formula & symmetry & case & theory & remark & result \\
\hline
ferroelectric orthorhombic HfO₂ & - & vacancy on the oxygen sublattice, charge +1, spin 1/2, on the O site with 3 Hf at a mean 2.10 Å, about C1 symmetry, nucleus: O with 4 Hf at 2.09 to 2.34 Å, 4.49 Å from the atom with the most spin & HSE06 & the electron may be partly the host's own; the sign means little, as η is near 1 & e²qQ/h for ¹⁷O 0.96 MHz; asymmetry parameter η 0.95 \\
HfO₄Zr & Pc & iron atom occupying a hafnium lattice site, polar orthorhombic phase, Hf and Zr in alternate (001) planes, charge +2, spin 2, about C1 symmetry, nucleus: O with 1 Fe at 1.88 Å, 1 Hf at 2.16 Å and 1 Zr at 2.33 Å, 1.88 Å from the atom with the most spin & DD-PBE0 on HSE06 geometries & a lower, rearranged state exists; the ground state is unsure; the sign means little, as η is near 1 & e²qQ/h for ¹⁷O 5.80 MHz \\
m-O₂Zr & - & titanium atom occupying a zirconium lattice site, charge +2, spin 1, about C1 symmetry, nucleus: O with 3 Zr at 2.04 to 2.16 Å, 2.78 Å from the atom with the most spin & r2SCAN on HSE06 geometries & a lower, rearranged state exists & e²qQ/h for ¹⁷O 0.88 MHz; site spin magnetisation (Voronoi-cell integration) 0.040 electrons \\
corundum (Al₂O₃) & - & pair made of a carbon atom occupying an aluminum lattice site and an interstitial hydrogen atom, charge +1, spin 1/2, about C1 symmetry, nucleus: O with 1 C at 1.38 Å and 3 Al at 1.97 to 2.17 Å, 1.38 Å from the atom with the most spin & r2SCAN on HSE06 geometries & this charge is never the stable one & e²qQ/h for ¹⁷O -9.09 MHz; site spin magnetisation (Voronoi-cell integration) 0.067 electrons \\
alpha-quartz SiO2 & P3221 & Al on Si's site next to Ge on Si's site, charge 0, spin 1/2, about C1 symmetry, nucleus: O with 1 Si at 1.60 Å and 1 Al at 1.71 Å, 2.63 Å from the atom with the most spin & DD-PBE0 on HSE06 geometries & HSE06, which gave the structure, may spread the hole too far; the sign means little, as η is near 1 & e²qQ/h for ¹⁷O 2.38 MHz \\
bixbyite In2O3 & Ia-3 & Fe on In's site, charge +1, spin 2, on the In site with 6 O at a mean 2.19 Å, about C2 symmetry, nucleus: O with 1 Fe at 1.87 Å and 3 In at 2.29 to 2.39 Å, 1.87 Å from the atom with the most spin, mean of 2 alike & r2SCAN on HSE06 geometries & - & e²qQ/h for ¹⁷O -5.16 MHz; site spin magnetisation (Voronoi-cell integration) 0.045 electrons \\
wurtzite OZn & P6₃mc & pair made of an indium atom occupying a zinc lattice site and a vacancy on the zinc sublattice, charge 0, spin 1/2, about C1 symmetry, nucleus: O with 4 Zn at 1.96 to 1.98 Å, 3.0 Å from the atom with the most spin & r2SCAN on HSE06 geometries & - & e²qQ/h for ¹⁷O -0.61 MHz; site spin magnetisation (Voronoi-cell integration) 0.042 electrons \\
GaInO₄Zn & P2/m & pair made of a nitrogen atom occupying an oxygen lattice site and a vacancy on the indium sublattice, Ga and Zn ordered in rows, charge 0, spin 1, on the In site with 6 O at a mean 2.19 Å and the O site with 1 Ga and 3 In at a mean 2.15 Å, about C1 symmetry, nucleus: O with 1 N at 1.23 Å, part of the defect, 1.23 Å from the atom with the most spin & r2SCAN on HSE06 geometries & - & e²qQ/h for ¹⁷O -5.79 MHz; site spin magnetisation (Voronoi-cell integration) 0.834 electrons \\
rutile TiO2 & P42/mnm & vacancy of O, charge 0, spin 1, about C1 symmetry, nucleus: O with 3 Ti at 1.87 to 2.03 Å, 2.03 Å from the atom with the most spin, the lower in isotropic coupling's size of 2 such & PBEsol on HSE06 geometries & the sign means little, as η is near 1 & e²qQ/h for ¹⁷O -1.15 MHz \\